Computed values

With DD-r²SCAN, we obtain for Sn on Ga's site next to a vacancy of N in wurtzite GaN in P63mc (net spin 0 μB at charge +2 and 1 μB at charge +1) (remark: such values missed their lab check) an emission FWHM at 0 K for hole capture in charge state +1 of 0.39 eV.

With DD-r²SCAN, we obtain for niobium incorporated on the silicon sublattice in 4H-SiC (on the quasi-cubic site of Si, net spin 1 μB at charge 0 and 2 μB at charge -1) (remark: such values missed their lab check) an emission FWHM at 0 K for hole capture in charge state -1 of 0.34 eV.

Calculations on iron incorporated on the silicon sublattice in zinc-blende Si0.5Ge0.5 (an ordered alloy, net spin 4 μB at charge 0 and 5 μB at charge -1) with HSE06 (remark: the spin is unsure; such values missed their lab check) yield an emission bandwidth at 0 K for electron capture by a center of charge 0 of 0.08 eV and an emission FWHM at 0 K for hole capture in charge state -1 of 0.05 eV.

Calculations on Tc on Hf's site in monoclinic HfO2 in P21/c (net spin 2 μB at charge +1 and 3 μB at charge 0) with HISS (remark: the host also self-traps holes; such values missed their lab check) yield an emission FWHM at 0 K for hole capture in charge state 0 of 0.48 eV.

With r2SCAN, we obtain for a titanium interstitial in β-Si3N4 (net spin 1 μB at charge -1 and 0 μB at charge -2) (remark: one charge is never the lowest (negative U); such values missed their lab check) an emission FWHM at 0 K for hole capture in charge state -2 of 0.61 eV.

With HISS, we obtain for manganese incorporated on the gallium sublattice in beta-Ga2O3 (on the Ga site with 6 O neighbours at a mean 2.00 Å, net spin 3 μB at charge +1 and 4 μB at charge 0) (remark: such values missed their lab check) an emission bandwidth at 0 K for electron capture by a center of charge +1 of 0.65 eV.

Calculations on bromine incorporated on the oxygen sublattice in alpha-Al2O3 in No. 167 (net spin 1 μB at charge +4 and 2 μB at charge +3, in a metastable form at charge +3) with DD-r²SCAN (remark: it has rearranged away from the named sites; one charge is never the lowest (negative U); the spin is unsure; an unsure charge correction; such values missed their lab check) yield an emission bandwidth at 0 K for electron capture by a center of charge +4 of 0.80 eV.

With HISS, we obtain for technetium incorporated on the gallium sublattice in monoclinic InGaZnO4 in No. 10 (with its cations ordered, net spin 2 μB at charge +2 and 3 μB at charge +1) (remark: a lower electronic state was found; such values missed their lab check) an emission FWHM at 0 K for hole capture in charge state +1 of 0.56 eV.

Calculations on Ru on Zr's site in monoclinic ZrO2 in P21/c (net spin 1 μB at charge -1 and 0 μB at charge -2) with r2SCAN (remark: the host also self-traps holes; such values missed their lab check) yield an emission FWHM at 0 K for hole capture in charge state -2 of 0.49 eV.

With HSE06, we obtain for a hydrogen interstitial in hexagonal La2O3 in No. 164 (net spin 0 μB at charge +1 and 1 μB at charge 0) (remark: one charge is never the lowest (negative U); the host also self-traps holes; such values missed their lab check) an emission FWHM at 0 K for hole capture in charge state 0 of 0.47 eV.

Calculations on a platinum–zinc defect pair (Pt_Si–Zn_Si) in Si (net spin 0 μB at charge 0 and 1 μB at charge -1) with HISS (remark: such values missed their lab check) yield an emission bandwidth at 0 K for electron capture by a center of charge 0 of 0.09 eV and an emission FWHM at 0 K for hole capture in charge state -1 of 0.10 eV.

Calculations on palladium incorporated on the silicon sublattice in α-quartz SiO2 (net spin 1 μB at charge -1 and 0 μB at charge -2, in a metastable form at charge -1) with HISS (remark: a lower state was found; such values missed their lab check) yield an emission bandwidth at 0 K for electron capture by a center of charge -1 of 0.57 eV and an emission FWHM at 0 K for hole capture in charge state -2 of 0.59 eV.

Calculations on a nitrogen–vacancy defect pair (N_Ge–Vac_Ge) in Ge (net spin 1 μB at charge 0 and 0 μB at charge -1) with HISS (remark: the spin is unsure; a lower electronic state was found; such values missed their lab check) yield an emission bandwidth at 0 K for electron capture by a center of charge 0 of 0.11 eV and an emission FWHM at 0 K for hole capture in charge state -1 of 0.10 eV.

Calculations on nickel incorporated on the aluminum sublattice in AlN (net spin 2 μB at charge -1 and 1 μB at charge -2) with r2SCAN (remark: such values missed their lab check) yield an emission FWHM at 0 K for hole capture in charge state -2 of 0.51 eV.